First-principles data

We ran r2SCAN+rVV10 on NiIn15Se16S8 (Cm) and found that its bulk modulus B0 is 20 GPa. We ran r2SCAN on Y₄Mg₃In (R3̄m) and found that its bulk modulus B0 is 49 GPa.